Simulation summary

Q: What does HSE06-D3//r2SCAN+rVV10 give for adsorbed HCl on clean GaSb(110) (coverage 0.63 per nm², intact) (remark: the same calculation in r2SCAN+rVV10 missed its lab check)?
A: The E$_{ad}$ (negative values indicate attraction to the surface) is -0.51 eV.

Task: estimate the rev-vdW-DF2 result for NH$_3$ on Mo(110) with 7.1 preadsorbed NH per nm² (1.12 nm² cell) (remark: this method missed its lab check on clean surfaces; the layer rearranges into a lower form than its reference; the search may have missed a lower arrangement of the layer).
Answer: adsorption energy, with more negative values meaning stronger binding -0.72 eV and ΔΔE_ads vs. clean surface (positive = weaker binding) 0.40 eV

Q: What does r2SCAN+rVV10 give for butanal adsorbed on β-Si3N4(0001) with 6.0 F and 6.0 NH per nm² (coverage 0.67 per nm², intact) (remark: not checked against measurements)?
A: The E$_{ad}$ (negative values indicate attraction to the surface) is -0.66 eV.

Task: estimate the rev-vdW-DF2//r2SCAN+rVV10 result for atomic Cl adsorbed on hydroxylated MgO(111), with 13.1 bridging OH per nm² (coverage 1.09 per nm²) (remark: not checked against measurements; the gap nearly closes, so it's sensitive to the cell and method).
Answer: E$_{ad}$ (negative values indicate attraction to the surface) -1.63 eV and binding energy relative to ½ Cl$_2$ (negative = more stable than ½ Cl$_2$) -0.21 eV

Task: estimate the RPBE-D3//r2SCAN+rVV10 result for HCOOH on an a-SiO$_2$ slab with a surface density of 4.1 F per nm² (coverage 0.69 per nm², intact) (remark: not checked against measurements; one small patch, and a learned potential made the glass; the surface is metastable, as it has a lower form).
Answer: E$_{ad}$ (negative values indicate attraction to the surface) -0.24 eV

Task: estimate the ωB97M-V//r2SCAN+rVV10 result for CF$_4$/m-HfO$_2$($\bar{1}$11) (clean surface) (coverage 0.76 per nm², intact) (remark: not checked against measurements).
Answer: E$_{ad}$ (negative values indicate attraction to the surface) -0.42 eV

Task: estimate the RPBE//rev-vdW-DF2 result for Ir(hfac)(CO)2 adsorbed on Ir(111) (hfac: hexafluoroacetylacetonate) (remark: the same calculation in rev-vdW-DF2 missed its lab check).
Answer: adsorption energy, with more negative values meaning stronger binding -0.07 eV and reaction energy of formation from solid iridium and the gases CH$_4$, H$_2$O, HF and H$_2$ 15.51 eV

Q: What does r2SCAN+rVV10//rev-vdW-DF2 give for SiH3N(CH3)2 adsorbed on Si-terminated IrSi(011) (axes b < a < c) (remark: the same calculation in rev-vdW-DF2 missed its lab check; a pose with a barely broken bond is lower; some starts fell apart, so it may be short-lived)?
A: The adsorption energy, with more negative values meaning stronger binding is -1.75 eV and the energy of formation from CH$_4$(g), NH$_3$(g), SiH$_4$(g) and H$_2$(g) is 0.11 eV.

Q: What does rev-vdW-DF2 give for MoOBr3 adsorbed on Mo/N-terminated β-Mo2N(001) (remark: this method missed its lab check)?
A: The adsorption energy, with more negative values meaning stronger binding is -5.67 eV and the formation energy relative to Mo(s), HBr(g), H$_2$O(g) and H$_2$(g) is -6.35 eV.

Task: estimate the RPBE result for CH2 adsorbed on bare W(110) (coverage 0.88 per nm², intact) (remark: the same calculation in r2SCAN+rVV10 missed its lab check).
Answer: E$_{ad}$ (negative values indicate attraction to the surface) -4.52 eV

Task: estimate the RPBE-D3//r2SCAN+rVV10 result for RuO4 adsorbed on Si0.5Ge0.5(100)-(2×1), with one H on each dimer atom (coverage 0.82 per nm², intact) (remark: not checked against measurements; the gap nearly closes, so it's sensitive to the cell and method; one random arrangement of the alloy; at best metastable, as a reacted form is lower in r2SCAN+rVV10; a bond of the surface opens).
Answer: E$_{ad}$ (negative values indicate attraction to the surface) -2.67 eV

Task: estimate the RPBE-D3//r2SCAN+rVV10 result for HCHO adsorbed on the amorphous Al$_2$O$_3$ surface carrying 7.2 OH per square nanometre (coverage 0.90 per nm², intact) (remark: not checked against measurements; one small patch, and a learned potential made the glass; the surface is metastable, as it has a lower form; at best metastable, as a reacted form is lower in r2SCAN+rVV10).
Answer: E$_{ad}$ (negative values indicate attraction to the surface) -0.72 eV

Q: What does rev-vdW-DF2 give for CH3C(CH2)CH3 adsorbed on Al-terminated RuAl(100) precovered with 1.9 tmm per nm² (1.07 nm² cell, tmm: trimethylenemethane) (remark: this method missed its lab check on clean surfaces)?
A: The adsorption energy, with more negative values meaning stronger binding is -0.72 eV and the ΔΔE_ads vs. clean surface (positive = weaker binding) is 0.10 eV.

Task: estimate the optB88-vdW//rev-vdW-DF2 result for MoF4 adsorbed on Si-terminated Mo3Si(110) (remark: the same calculation in rev-vdW-DF2 missed its lab check; a bond is so stretched that an adsorbate may be little more than its pieces).
Answer: adsorption energy, with more negative values meaning stronger binding -3.36 eV and formation energy, ΔE$_{form}$, using solid Mo, HF gas and H$_2$ gas as references -3.39 eV

Q: What does RPBE-D3//r2SCAN+rVV10 give for N2O adsorbed on bare anatase TiO2(101) (coverage 0.86 per nm², intact)?
A: The E$_{ad}$ (negative values indicate attraction to the surface) is -0.34 eV.

Q: What does r2SCAN+rVV10 give for CF3 adsorbed on Si(100)-(2×1), with one OH and one H on each dimer, and every OH on the same side of the row (coverage 0.85 per nm², intact) (remark: not checked against measurements; at best metastable, as a reacted form is lower in r2SCAN+rVV10; a bond of the surface opens)?
A: The E$_{ad}$ (negative values indicate attraction to the surface) is -0.93 eV.

Q: What does HSE06-D3//r2SCAN+rVV10 give for MgCp2 adsorbed on hydroxylated monoclinic ZrO2(-111), with 4.5 bridging OH per nm² (coverage 0.75 per nm², intact) (remark: not checked against measurements; partly dissociated, with a bond stretched by over 18%; a bond of the surface opens)?
A: The E$_{ad}$ (negative values indicate attraction to the surface) is -2.02 eV.

Task: estimate the optB88-vdW//rev-vdW-DF2 result for Al/Sc-terminated Al$_3$Sc(111) with adsorbed HCHO (remark: the same calculation in rev-vdW-DF2 missed its lab check).
Answer: adsorption energy, with more negative values meaning stronger binding -2.25 eV and ΔE$_{form}$ with CH$_4$, H$_2$O and H$_2$ gases as the energy reference 0.02 eV

Q: What does RPA@PBEsol//r2SCAN+rVV10 give for TiN(111) with 1 ML NH on the next N sites and adsorbed NH$_3$ (coverage 1.08 per nm², intact) (remark: not checked against measurements; an idealized termination)?
A: The E$_{ad}$ (negative values indicate attraction to the surface) is -0.16 eV.

Q: What does optB88-vdW//rev-vdW-DF2 give for AlCl3 adsorbed on Al/Ni-terminated NiAl(110) (remark: the same calculation in rev-vdW-DF2 missed its lab check)?
A: The adsorption energy, with more negative values meaning stronger binding is -1.73 eV and the formation energy, ΔE$_{form}$, using solid Al, HCl gas and H$_2$ gas as references is -5.02 eV.

Q: What does vdW-DF2 give for HF adsorbed on bare Re(0001) (coverage 0.95 per nm², intact) (remark: the same calculation in r2SCAN+rVV10 missed its lab check)?
A: The E$_{ad}$ (negative values indicate attraction to the surface) is -0.18 eV.

Task: estimate the ωB97M-V//r2SCAN+rVV10 result for Ru(EtCp)2 adsorbed on bare bixbyite Y2O3(111) (coverage 0.52 per nm², intact) (remark: not checked against measurements).
Answer: E$_{ad}$ (negative values indicate attraction to the surface) -1.48 eV

Task: estimate the optB88-vdW//rev-vdW-DF2 result for SiI$_3$OC(CH$_3$)(CHC(CH$_3$)(O)) adsorption on Si-terminated CoSi$_2$(111) (remark: the same calculation in rev-vdW-DF2 missed its lab check; a lower, chelated state may have been missed).
Answer: adsorption energy, with more negative values meaning stronger binding -1.48 eV and formation energy referenced to gas-phase CH$_4$, H$_2$O, SiH$_4$, HI and H$_2$ 1.22 eV

Q: What does RPBE//rev-vdW-DF2 give for SiCl$_3$F on tetragonal MoSi$_2$(112) with Si termination (remark: the same calculation in rev-vdW-DF2 missed its lab check)?
A: The adsorption energy, with more negative values meaning stronger binding is 0.20 eV and the energy of formation from HF(g), SiH$_4$(g), HCl(g) and H$_2$(g) is -3.01 eV.

Q: What does optB88-vdW//rev-vdW-DF2 give for Ru(C6H6)(chd) adsorbed on Ru(0001) precovered with 1.3 C6H6 per nm² (1.59 nm² cell, chd: 1,3-cyclohexadiene) (remark: the same calculation in rev-vdW-DF2 missed its lab check on clean surfaces)?
A: The adsorption energy, with more negative values meaning stronger binding is -1.22 eV and the ΔΔE_ads vs. clean surface (positive = weaker binding) is 0.43 eV.

Q: What does r2SCAN+rVV10//rev-vdW-DF2 give for iPr-dad adsorbed on Ni(111) (iPr-dad: 1,4-diisopropyl-1,4-diazabutadiene) (remark: the same calculation in rev-vdW-DF2 missed its lab check)?
A: The adsorption energy, with more negative values meaning stronger binding is -3.20 eV and the ΔE$_{form}$ with CH$_4$, NH$_3$ and H$_2$ gases as the energy reference is 6.20 eV.

Q: What does RPBE//rev-vdW-DF2 give for CH3CCH adsorbed on Co(0001) (remark: the same calculation in rev-vdW-DF2 missed its lab check)?
A: The adsorption energy, with more negative values meaning stronger binding is -1.75 eV and the E$_{form}$ using CH$_4$ gas and H$_2$ gas as references is 3.22 eV.

Task: estimate the optB88-vdW//rev-vdW-DF2 result for AlCl2F on Al/Ir-terminated IrAl(110) (remark: the same calculation in rev-vdW-DF2 missed its lab check).
Answer: adsorption energy, with more negative values meaning stronger binding -2.24 eV and formation energy relative to Al(s), HCl(g), HF(g) and H$_2$(g) -5.79 eV

Task: estimate the r2SCAN+rVV10 result for Si(OEt)4 adsorbed on 4H-SiC(0001), with one OH on each top Si atom (coverage 0.56 per nm², intact) (remark: not checked against measurements; an idealized termination).
Answer: E$_{ad}$ (negative values indicate attraction to the surface) -0.93 eV

Q: What does rev-vdW-DF2//r2SCAN+rVV10 give for ZrCp(NMe2)3 adsorbed on a free sheet of graphene (coverage 0.77 per nm², intact) (remark: not checked against measurements)?
A: The E$_{ad}$ (negative values indicate attraction to the surface) is -0.66 eV.

Q: What does vdW-DF2 give for RuCp2 adsorbed on bare Cu(100) (coverage 0.99 per nm², intact) (remark: the same calculation in r2SCAN+rVV10 missed its lab check)?
A: The E$_{ad}$ (negative values indicate attraction to the surface) is -0.48 eV.

Q: What does r2SCAN+rVV10 give for H$_2$O on F/H-terminated GaN(10$\bar{1}$0) (one F atop every surface Ga, one H atop every surface N) (coverage 1.01 per nm², intact) (remark: not checked against measurements)?
A: The E$_{ad}$ (negative values indicate attraction to the surface) is -0.73 eV.